Simulation summary

## C on Ga's site with added H near the interface of SiO2 on the polar faces of GaN, 3.7 Å into the GaN from interface 1, the Ga face, (0001), of GaN against SiO2
HSE06 hybrid DFT results
remark: one site in one model; the passivant doesn't stay bonded at the defect; not checked against measurements
binding energy (positive if bound) relative to interstitial H 4.8 Å into the GaN (Fermi level at the VBM of GaN): 1.44 eV
binding energy (positive if bound) relative to interstitial H 4.8 Å into the GaN (Fermi level at mid-gap of GaN): 1.80 eV